compound	symmetry	system	method	remark	aluminum-27 nuclear quadrupole coupling eQV_zz/h [MHz]	atomic spin population (Voronoi partitioning) [electrons]
wurtzite AlN	P63mc	Li on Al's site next to Ti on Al's site, charge +1, spin 1, about C1 symmetry, nucleus: Al with 4 N at 1.87 to 1.90 Å, 3.18 Å from the atom with the most spin	r2SCAN on HSE06 geometries	the ground state is unsure	4.12	-0.003
theta-Al2O3	C2/m	vacancy of Al next to interstitial H, charge -1, spin 1/2, on the Al site with 4 O at a mean 1.77 Å, about Cs symmetry, nucleus: Al with 4 O at 1.75 to 1.80 Å, 3.13 Å from the atom with the most spin, mean of 2 alike	PBEsol on HSE06 geometries	-	5.67	-0.001